ScNbS₂ [P2₁/m] by DFT-r2SCAN -> modulus of elasticity in shear 81 GPa, E 200 GPa
cobalt phosphoselenide [P2₁3] by DFT-r2SCAN -> modulus of elasticity in shear 121.9 GPa, E 285 GPa
Na₂VIO₇ [P-1] by r2SCAN+U -> modulus of elasticity in shear 23 GPa, E 58 GPa
strontium boride [Pm-3m] by DFT-PBE -> modulus of elasticity in shear 110.4 GPa, E 265 GPa
Gd₂Pd₂Tl [P4/mbm] by DFT-r2SCAN -> modulus of elasticity in shear 34 GPa, E 91 GPa
lithium zinc orthosilicate [I-42m] by DFT-r2SCAN -> modulus of elasticity in shear 58 GPa, E 147 GPa
KLaHf₂S₆ [C2/m] by DFT-r2SCAN -> modulus of elasticity in shear 15 GPa, E 38 GPa
CsMgBi [P6₃/mmc] by r2SCAN+rVV10 -> modulus of elasticity in shear 13.5 GPa, E 33.1 GPa
ZrFeBe₂ [R-3m] by DFT-r2SCAN -> modulus of elasticity in shear 65 GPa, E 165 GPa
Ti2CH [Fd-3m] by DFT-r2SCAN -> modulus of elasticity in shear 71 GPa, E 187 GPa
lithium hexafluorobismuthate [R-3] by r2SCAN+rVV10 -> modulus of elasticity in shear 22 GPa, E 53 GPa
V2Fe8C [Cmmm] by DFT-r2SCAN -> modulus of elasticity in shear 83.3 GPa, E 215 GPa
EuPd₂Cd₂ [I4/mmm] by DFT-r2SCAN -> modulus of elasticity in shear 17 GPa, E 47 GPa
Mn₃Ru [Cmcm] by DFT-r2SCAN -> modulus of elasticity in shear 59 GPa, E 152 GPa
Sc₂Hf₅O₁₃ [P1] by DFT-r2SCAN -> modulus of elasticity in shear 88 GPa, E 232 GPa
corundum-type dicobalt trioxide by r2SCAN+U -> modulus of elasticity in shear 172.3 GPa, E 428 GPa
CrIr₃ [P6₃/mmc] by DFT-PBE -> modulus of elasticity in shear 177.4 GPa, E 448 GPa
BaReO₂N [P4/mmm], no spin by DFT-r2SCAN -> modulus of elasticity in shear 116 GPa, E 295 GPa
CeTa3N5 [Cmcm] by DFT-PBE -> modulus of elasticity in shear 118.7 GPa, E 305 GPa
Ti₂NiAs [Pmn2₁] by DFT-PBE -> modulus of elasticity in shear 72 GPa, E 186 GPa
OsIrB₂ [P-6m2] by DFT-r2SCAN -> modulus of elasticity in shear 124.5 GPa, E 334 GPa
tantalum oxide nitride [Pca2₁] by DFT-r2SCAN -> modulus of elasticity in shear 130 GPa, E 338 GPa
Co₅Ni₄Be₁₁ [P4/mmm] by DFT-r2SCAN -> modulus of elasticity in shear 137 GPa, E 334 GPa
alpha-tungsten monoboride by DFT-PBE -> modulus of elasticity in shear 202 GPa, E 507 GPa; vs measured: WB (β, orthorhombic Bf CrB-type, Cmcm): Young's modulus = 608 GPa